First-principles data

Co diffusion in bulk fcc Cu by DFT (r2SCAN) (remark: this method missed its lab check) → substitutional Co energy relative to the most stable Co site there 0.00 eV, energy of the Co_Cu–V_Cu pair relative to the most stable Co state there 1.15 eV